Calculated properties

DFT-PBEsol predicts that the neutral P vacancy in rhombohedral B2NP (R3m) (periodic cell with 52 atoms) has a maximum site-projected spin moment of 0.343 Bohr magnetons.
DFT-PBE predicts that orthorhombic NbSb2O7F (Cmmm) has an average bond length from Nb to its 6 closest atoms of 1.993 angstrom.
DFT-PBEsol predicts that cubic Fe6AlInC2 (Fm-3m) has an electronic DOS in a window of about ±0.4 eV centered on the Fermi energy of 0.976 states/eV per atom, an electron spin polarization in an energy window around EF of -41.05 % and a maximum site-projected spin moment of 1.018 Bohr magnetons.
DFT-PBE predicts that the (001) surface of PdAg2 (Immm) (13.0 Å film) has an electron work function of 4.33 eV.